Computed values

formula & case & theory & remark & energy barrier measured from the isolated adsorbed reactants [eV] \\
\hline
CH₂CH* + O* → C₂H₂* + OH* on W(110) & - & RPBE//rev-vdW-DF2 & a lower path, on which other bonds change too, may exist & 1.40 \\
CHCHCHCHCH* + O* → CHCHCCHCH* + OH* on Ni(111) & - & optB88-vdW//rev-vdW-DF2 & the same calculation in rev-vdW-DF2 missed its lab check & 1.20 \\
amidine formation on Ru(101̄1) via Me-amd(ad) + CH₃OH(ad) → HMe-amd(ad) + CH₃O(ad) & HMe-amd: N,N'-dimethylacetamidine, Me-amd: N,N'-dimethylacetamidinate & r²SCAN+rVV10//rev-vdW-DF2 & the same calculation in rev-vdW-DF2 missed its lab check & 0.39 \\
reaction Mo(N(CH3)2)3N* + H* → Mo(N(CH3)2)2N* + HN(CH3)2* on Mo/N-terminated β-Mo2N(001) & - & rev-vdW-DF2 & this method missed its lab check & 1.48 \\
surface reaction SiH₄(ads) + F(ads) → SiH₃(ads) + HF(ads) on Si-terminated IrSi(011) (lattice parameters b < a < c) & - & optB88-vdW//rev-vdW-DF2 & the same calculation in rev-vdW-DF2 missed its lab check & 1.86 \\
MoO₂Cl₂* + H* → MoO₂Cl* + HCl* on Mo(321) & - & RPBE//rev-vdW-DF2 & probably too high; only an estimate, as no saddle converged & 2.55 \\
the reaction AlF* + H* → Al* + HF* on Al-terminated Al3Ta(110) & - & RPBE//rev-vdW-DF2 & a lower path, on which other bonds change too, may exist & 1.61 \\
the reaction (MeCp)* + O* → cyclo[C(CH2)CHCHCHCH]* + OH* on Rh(111) & - & optB88-vdW//rev-vdW-DF2 & the same calculation in rev-vdW-DF2 missed its lab check; the barrier may be too low, as DFT didn't follow the whole path & 1.11 \\
the reaction TiCl4* + SiH3* → TiCl3* + SiH3Cl* on Si-terminated C54-TiSi2(111) & - & r²SCAN+rVV10//rev-vdW-DF2 & the same calculation in rev-vdW-DF2 missed its lab check; further bonds break past the saddle & 0.39 \\
the reaction Ru(OH)* + H* → Ru* + H2O* on Al-terminated RuAl(100) & - & rev-vdW-DF2 & this method missed its lab check; a lower path, on which other bonds change too, may exist & 1.21 \\
the reaction HCl* + O* → OH* + Cl* on Si-terminated tetragonal MoSi2(112) & - & r²SCAN+rVV10//rev-vdW-DF2 & the same calculation in rev-vdW-DF2 missed its lab check; the surface itself rearranges; the top lies below the separated reactants or products & -0.08 \\
the reaction WF* + H* → W* + HF* on Si-terminated tetragonal WSi2(112) & - & RPBE//rev-vdW-DF2 & a much lower path may exist & 3.35 \\
surface reaction MoO₂Br₂(ads) + SiH₃(ads) → MoO₂Br(ads) + SiH₃Br(ads) on Si-terminated Mo₃Si(110) & - & optB88-vdW//rev-vdW-DF2 & the same calculation in rev-vdW-DF2 missed its lab check; close to its periodic image, so may depend on the cell's size; a lower path, on which other bonds change too, may exist & 0.86 \\
reaction Ni(tmeda)Cl2* + SiI3* → Ni(tmeda)Cl* + SiClI3* on Ni-terminated δ-Ni2Si(100) (axes b < a < c) & tmeda: tetramethylethylenediamine & optB88-vdW//rev-vdW-DF2 & the same calculation in rev-vdW-DF2 missed its lab check; close to its periodic image, so may depend on the cell's size; only an estimate, as no saddle converged; further bonds break past the saddle & 0.81 \\
the reaction Ta(N(CH3)2)2* + H* → Ta(N(CH3)2)* + HN(CH3)2* on Si-terminated TaSi2(10-12) & - & RPBE//rev-vdW-DF2 & - & 1.11 \\
reaction TiCpCl3* + H* → TiCpCl2* + HCl* on Al-terminated γ-TiAl(110) & - & optB88-vdW//rev-vdW-DF2 & the same calculation in rev-vdW-DF2 missed its lab check; probably too high; only an estimate, as no saddle converged; the top lies below the separated reactants or products & 0.92 \\
the reaction Cu(Cp)* + H* → Cu* + CpH* on Al-terminated θ-CuAl2(001) & - & RPBE//rev-vdW-DF2 & the saddle is only one stage's, and another may be higher; DFT didn't follow the whole path & 1.08 \\
reaction Al(CH3CH(CH2)CH3)3Cl* + TiCpCl2* → Al(CH3CH(CH2)CH3)2Cl* + Ti(CH3CH(CH2)CH3)CpCl2* on Al-terminated Al3Ti(110) & - & optB88-vdW//rev-vdW-DF2 & the same calculation in rev-vdW-DF2 missed its lab check; further bonds break past the saddle & 1.68 \\
surface reaction Sc(CH₃)Cl₂(ads) + H(ads) → ScCl₂(ads) + CH₄(ads) on Al/Sc-terminated Al₃Sc(111) & - & rev-vdW-DF2 & this method missed its lab check; the saddle is only one stage's, and another may be higher; DFT didn't follow the whole path & 0.78 \\
reaction NH3* + Br* → NH2* + HBr* on Si-terminated ZrSi2(021) (axes c < a < b) & - & r²SCAN+rVV10//rev-vdW-DF2 & the same calculation in rev-vdW-DF2 missed its lab check & 1.39 \\
CH₂NC(CH₃)NC* + O* → CHNC(CH₃)NC* + OH* on Ir(111) & - & rev-vdW-DF2 & this method missed its lab check & 0.99 \\
reaction Hf(N(CH3)2)(NH2)* + H* → Hf(NH2)* + HN(CH3)2* on Hf/N-terminated HfN(100) & - & optB88-vdW//rev-vdW-DF2 & the same calculation in rev-vdW-DF2 missed its lab check; the program warned about an electronic state; the saddle is only one stage's, and another may be higher; DFT didn't follow the whole path & 2.72 \\
SiBr* + H* → HBr* + Si* on an Si-terminated NbSi₂(101̄2) slab & - & r²SCAN+rVV10//rev-vdW-DF2 & the same calculation in rev-vdW-DF2 missed its lab check; the saddle has no imaginary mode on a rigid slab & 2.01 \\
reaction between adsorbed RhCl(PF₃)₂ and one hydrogen adatom giving surface-bound Rh(PF₃)₂ and HCl on the Si-terminated (011) face of MnP-structured RhSi (axes chosen so that b < a < c) & - & rev-vdW-DF2 & this method missed its lab check & 1.31 \\